Computed values

DFT-r2SCAN gives wurtzite GaN alloyed with Mg and Ti at 25% and 25% of the cation sites, respectively (zero pressure, one Ga24Mg12Ti12N48 SQS) (remark: not checked against measurements) a kt2 (electromechanical coupling) of 5.5 %. r2SCAN+rVV10 predicts that wurtzite AlN with Sc on 41.7% of the cation sites ((0001) film at +1% biaxial strain, one quasi-random Al28Sc20N48 cell) (remark: this method missed its lab check; functionals disagree widely) has a kt2 (electromechanical coupling) of 36.9 %. r2SCAN+rVV10 predicts that wurtzite AlN with Lu on 8.33% of the cation sites ((0001) film at 0% biaxial strain, one quasi-random Al44Lu4N48 cell) (remark: this method missed its lab check) has a kt2 (electromechanical coupling) of 9.1 %. DFT-PBEsol predicts that wurtzite GaN alloyed with Sc at 8.33% of the cation sites ((0001) film, in-plane biaxial strain 0%, a single quasi-random Ga44Sc4N48 configuration) (remark: not checked against measurements) has a kt2 (electromechanical coupling) of 2.5 %. DFT-HSE06 predicts that wurtzite Al0.67Sc0.33N alloyed with Lu at 8.33% of the cation sites (zero pressure, one Al28Sc16Lu4N48 SQS) (remark: the same calculation in r2SCAN+rVV10 missed its lab check) has a kt2 (electromechanical coupling) of 23.7 %. DFT-r2SCAN gives wurtzite AlN alloyed with Zn and Ta at 33.3% and 16.7% of the cation sites, respectively (zero pressure, one Al24Zn16Ta8N48 SQS) (remark: the same calculation in r2SCAN+rVV10 missed its lab check; linear only in small strains) a kt2 (electromechanical coupling) of 18.0 %. DFT-PBEsol predicts that wurtzite AlN alloyed with Ca and Si at 8.33% and 8.33% of the cation sites, respectively ((0001) film, in-plane biaxial strain -2%, a single quasi-random Al40Ca4Si4N48 configuration) (remark: the same calculation in r2SCAN+rVV10 missed its lab check) has a kt2 (electromechanical coupling) of 4.2 %. DFT-r2SCAN gives wurtzite AlN with Be on 12.5% of the cation sites and Zr on 12.5% of the cation sites (stress-free, one quasi-random Al36Be6Zr6N48 cell) (remark: the same calculation in r2SCAN+rVV10 missed its lab check; linear only in small fields; linear only in small strains; functionals disagree widely) a kt2 (electromechanical coupling) of 5.3 %. DFT-PBEsol predicts that wurtzite AlN alloyed with In at 25% of the cation sites (zero pressure, one Al36In12N48 SQS) (remark: the same calculation in r2SCAN+rVV10 missed its lab check) has a kt2 (electromechanical coupling) of 5.6 %. r2SCAN+rVV10 predicts that wurtzite AlN with La on 8.33% of the cation sites ((0001) film at +1% biaxial strain, one quasi-random Al44La4N48 cell) (remark: this method missed its lab check) has a kt2 (electromechanical coupling) of 8.2 %. DFT (LDA) gives wurtzite ZnO alloyed with Li and Al at 25% and 25% of the cation sites, respectively (zero pressure, one Zn24Li12Al12O48 SQS) (remark: not checked against measurements) a kt2 (electromechanical coupling) of 11.5 %. DFT-r2SCAN predicts that wurtzite AlN alloyed with Zn and Hf at 8.33% and 8.33% of the cation sites, respectively ((0001) film, in-plane biaxial strain +3%, a single quasi-random Al40Zn4Hf4N48 configuration) (remark: the same calculation in r2SCAN+rVV10 missed its lab check) has a kt2 (electromechanical coupling) of 18.4 %.